Calculated properties

A P_{S} center (next to 2 Ta and 1 W) in S6Ta3Te2W [No. 1] (1 in 24) was studied in r2SCAN+D3(BJ), where its DOS within ~0.4 eV of E_F equals 0.534 states/eV per atom. Cu2Sn2Sr [No. 2] was studied in GGA-PBEsol, where its mean atomic volume equals 21.7 Å³ per atom. Within GGA-PBEsol, the (010) surface of Ca2ScBiO6 [P21/c] (11.5 Å film) is found to have a surface energy σ of 1.23 J/m^2. The (110) surface plane of CaHf2N4Sc [No. 74] (9.1 Å film) was studied in GGA-PBEsol, where its DOS within ~0.2 eV of E_F equals 0.143 states/eV per atom.